GGA-PBEsol gives Sr3RuO6 (R-3) a spin polarisation near the Fermi level of 80.12 % and a largest spin moment on one atom of 1.320 μB.
optB88-vdW gives Ti3MnFe2 (P4/mmm) a spin polarisation near the Fermi level of -22.67 %.